First-principles data

| compound | symmetry | system | theory | ¹⁷O principal hyperfine coupling constant (smallest in magnitude) [MHz] | ¹⁷O A-tensor eigenvalue of intermediate magnitude [MHz] | principal component of A(¹⁷O) with the largest absolute value [MHz] | core-polarization contribution to the ¹⁷O isotropic hyperfine coupling constant [MHz] |
|---|---|---|---|---|---|---|---|
| α-quartz SiO2 | No. 154 | Fe_{Si}, charge -2, spin 2, about C2 symmetry, nucleus: O with 2 Si at 1.60 to 1.61 Å, 3.54 Å from the atom with the most spin, mean of 2 alike | HSE | 0.19 | 0.19 | -0.53 | 0.01 |